Simulation summary

We ran PET-OMat-S (machine-learned potential) on Al10As3P5Sb2 (space group Pm) and found that its shear modulus (Hill average) is 37.18 GPa, its Young's modulus (Hill average) is 96.44 GPa, its highest zone-centre vibration of the computed cell is 335.5 cm⁻¹, its energy of mixing from Al5As4Sb and Al5P4Sb in the R-3m structure is 7.331 meV/atom, its Poisson's ratio (Hill average) is 0.297 and its longitudinal speed of sound in a polycrystal is 5.671 km/s. We ran DFT-PBEsol on ordered Hf0.25Zr0.75O2 (space group I-42m) and found that its shear modulus (Hill average) is 75.81 GPa, its Young's modulus (Hill average) is 201.3 GPa, its energy of mixing from HfO2 and ZrO2 in the P42/nmc structure is 0.652 meV/atom and its Poisson's ratio (Hill average) is 0.328. When SrCa3Ir2Au2In8 (space group Cm) is calculated with PET-OMat-S (machine-learned potential), the shear modulus (Hill average) is 21.66 GPa, the Young's modulus (Hill average) is 57.81 GPa, the highest zone-centre vibration of the computed cell is 170.3 cm⁻¹, the energy of mixing from Sr2IrAuIn4 and Ca2IrAuIn4 in the Amm2 structure is -0.197 meV/atom, the Poisson's ratio (Hill average) is 0.335 and the longitudinal speed of sound in a polycrystal is 3.267 km/s. When Zn3CdHg4Te8 (space group Cm) is calculated with Stillinger-Weber (force field), the shear modulus (Hill average) is 17.44 GPa, the Young's modulus (Hill average) is 46.57 GPa, the highest zone-centre vibration of the computed cell is 265.2 cm⁻¹, the energy of mixing from CdHgTe2 and ZnHgTe2 in the P3m1 structure is 1.738 meV/atom, the Poisson's ratio (Hill average) is 0.335 and the longitudinal speed of sound in a polycrystal is 3.169 km/s. When TiNbCo2Pt2Al2 (space group C222) is calculated with MACE-MPA-0 (machine-learned potential), the shear modulus (Hill average) is 67.91 GPa, the Young's modulus (Hill average) is 182.6 GPa, the highest zone-centre vibration of the computed cell is 335.4 cm⁻¹, the energy of mixing from TiCoPtAl and NbCoPtAl in the I-4m2 structure is 4.379 meV/atom, the Poisson's ratio (Hill average) is 0.344 and the longitudinal speed of sound in a polycrystal is 5.270 km/s. We ran MACE-MPA-0 (machine-learned potential) on Ba2Sb2O7 (space group Cmcm) and found that its shear modulus (Hill average) is 41.41 GPa, its Young's modulus (Hill average) is 109.5 GPa, its highest zone-centre vibration of the computed cell is 716.5 cm⁻¹, its Poisson's ratio (Hill average) is 0.322, its longitudinal speed of sound in a polycrystal is 5.150 km/s and its transverse speed of sound in a polycrystal is 2.637 km/s. When SrRh2Sn2 (space group I4/mmm) is calculated with PET-OMat-S (machine-learned potential), the shear modulus (Hill average) is 28.46 GPa, the Young's modulus (Hill average) is 75.27 GPa, the elastic constant C11 is 104.3 GPa, the elastic constant C12 is 54.09 GPa, the elastic constant C13 is 55.01 GPa and the elastic constant C33 is 99.73 GPa. When KPtO6I (space group P312) is calculated with MACE-MPA-0 (machine-learned potential), the shear modulus (Hill average) is 23.81 GPa, the Young's modulus (Hill average) is 61.18 GPa, the elastic constant C11 is 131.4 GPa, the elastic constant C12 is 52.33 GPa, the elastic constant C13 is 21.25 GPa and the elastic constant C33 is 45.67 GPa. We ran MEAM (force field) on MnFe2Co2 (space group P3m1) and found that its shear modulus (Hill average) is 58.62 GPa, its Young's modulus (Hill average) is 158.9 GPa, its elastic constant C11 is 264.6 GPa, its elastic constant C12 is 147.5 GPa, its elastic constant C13 is 130.1 GPa and its elastic constant C33 is 308.2 GPa. When CoPtAl2 (space group P4/mmm) is calculated with PET-OMat-S (machine-learned potential), the shear modulus (Hill average) is 81.15 GPa, the Young's modulus (Hill average) is 211.3 GPa, the Poisson's ratio (Hill average) is 0.302, the longitudinal speed of sound in a polycrystal is 5.444 km/s, the transverse speed of sound in a polycrystal is 2.899 km/s and the elastic Debye temperature is 407.6 K. We ran PET-OMat-S (machine-learned potential) on Ba2CuNi3P8 (space group P-4m2) and found that its shear modulus (Hill average) is 37.77 GPa, its Young's modulus (Hill average) is 99.79 GPa, its highest zone-centre vibration of the computed cell is 447.0 cm⁻¹, its energy of mixing from BaNi2P4 and BaCu2P4 in the I4/mmm structure is 0.632 meV/atom, its Poisson's ratio (Hill average) is 0.321 and its longitudinal speed of sound in a polycrystal is 5.366 km/s. We ran MACE-MPA-0 (machine-learned potential) on ScTiGe4 (space group Amm2) and found that its shear modulus (Hill average) is 70.47 GPa, its Young's modulus (Hill average) is 166.7 GPa, its Poisson's ratio (Hill average) is 0.183, its longitudinal speed of sound in a polycrystal is 5.434 km/s, its transverse speed of sound in a polycrystal is 3.385 km/s and its elastic Debye temperature is 429.8 K. We ran DFT (r2SCAN) on Mg2Hg4S2Te3Se (space group P1) and found that its shear modulus (Hill average) is 14.62 GPa, its Young's modulus (Hill average) is 39.57 GPa, its energy of mixing from MgHg2STe2 and MgHg2SSe2 in the Cm structure is -3.109 meV/atom, its Poisson's ratio (Hill average) is 0.354, its longitudinal speed of sound in a polycrystal is 3.197 km/s and its transverse speed of sound in a polycrystal is 1.522 km/s. We ran SevenNet-l3i5 (machine-learned potential) on BaRhBiO6 (space group P312) and found that its shear modulus (Hill average) is 30.18 GPa, its Young's modulus (Hill average) is 79.45 GPa, its elastic constant C11 is 140.4 GPa, its elastic constant C12 is 78.16 GPa, its elastic constant C13 is 43.57 GPa and its elastic constant C33 is 80.26 GPa. When Fr2CuF5 (space group P4/mmm) is calculated with DFT-PBEsol (remark: doubtful), the shear modulus (Hill average) is 10.63 GPa, the Young's modulus (Hill average) is 27.77 GPa, the elastic constant C11 is 40.00 GPa, the elastic constant C12 is 6.82 GPa, the elastic constant C13 is 21.50 GPa and the elastic constant C33 is 40.20 GPa. When LaRhSi2 (space group Cmcm) is calculated with PET-OMat-S (machine-learned potential), the shear modulus (Hill average) is 39.03 GPa, the Young's modulus (Hill average) is 104.4 GPa, the Poisson's ratio (Hill average) is 0.338, the longitudinal speed of sound in a polycrystal is 5.006 km/s, the transverse speed of sound in a polycrystal is 2.476 km/s and the elastic Debye temperature is 307.8 K. We ran DFT-PBEsol on Cs3KAg2As2 (space group Pm) and found that its shear modulus (Hill average) is 7.74 GPa, its Young's modulus (Hill average) is 20.44 GPa, its Poisson's ratio (Hill average) is 0.320, its longitudinal speed of sound in a polycrystal is 2.434 km/s, its transverse speed of sound in a polycrystal is 1.252 km/s and its elastic Debye temperature is 129.2 K. When Pd8Sn3Pb (space group Pm) is calculated with PET-MAD-S 1.6 (machine-learned potential), the shear modulus (Hill average) is 24.66 GPa, the Young's modulus (Hill average) is 69.03 GPa, the highest zone-centre vibration of the computed cell is 186.2 cm⁻¹, the energy of mixing from Pd2Sn and Pd2Pb in the Pnma structure is 4.456 meV/atom, the Poisson's ratio (Hill average) is 0.399 and the longitudinal speed of sound in a polycrystal is 3.591 km/s. We ran SevenNet-0 (machine-learned potential) on Ba2NiO4 (space group I4/mmm) and found that its shear modulus (Hill average) is 29.74 GPa, its Young's modulus (Hill average) is 76.93 GPa, its elastic constant C11 is 109.4 GPa, its elastic constant C12 is 47.88 GPa, its elastic constant C13 is 37.94 GPa and its elastic constant C33 is 95.05 GPa. We ran MACE-MPA-0 (machine-learned potential) on Y5Ta2O12 (space group C2/m) and found that its shear modulus (Hill average) is 62.10 GPa, its Young's modulus (Hill average) is 163.1 GPa, its highest zone-centre vibration of the computed cell is 680.6 cm⁻¹, its Poisson's ratio (Hill average) is 0.314, its longitudinal speed of sound in a polycrystal is 5.987 km/s and its transverse speed of sound in a polycrystal is 3.120 km/s. We ran PET-OMat-S (machine-learned potential) on Hf2Ta2GaSi (space group C2) and found that its shear modulus (Hill average) is 89.43 GPa, its Young's modulus (Hill average) is 225.7 GPa, its energy of mixing from HfTaGa and HfTaSi in the Ima2 structure is 0.863 meV/atom, its Poisson's ratio (Hill average) is 0.262, its longitudinal speed of sound in a polycrystal is 4.676 km/s and its transverse speed of sound in a polycrystal is 2.655 km/s. We ran SevenNet-0 (machine-learned potential) on 9R-BaGeO3 (space group R-3m) and found that its shear modulus (Hill average) is 54.83 GPa, its Young's modulus (Hill average) is 139.7 GPa, its elastic constant C11 is 182.3 GPa, its elastic constant C12 is 69.96 GPa, its elastic constant C13 is 41.98 GPa and its elastic constant C33 is 258.7 GPa. When FePd5Cu6 (space group Immm) is calculated with EAM (force field), the shear modulus (Hill average) is 37.87 GPa, the Young's modulus (Hill average) is 104.3 GPa, the Poisson's ratio (Hill average) is 0.377, the longitudinal speed of sound in a polycrystal is 4.347 km/s, the transverse speed of sound in a polycrystal is 1.931 km/s and the elastic Debye temperature is 274.4 K. We ran PET-OMat-S (machine-learned potential) on Ti2PtNi2 (space group P4/mbm) and found that its shear modulus (Hill average) is 73.24 GPa, its Young's modulus (Hill average) is 193.7 GPa, its elastic constant C11 is 291.3 GPa, its elastic constant C12 is 146.0 GPa, its elastic constant C13 is 137.4 GPa and its elastic constant C33 is 227.7 GPa.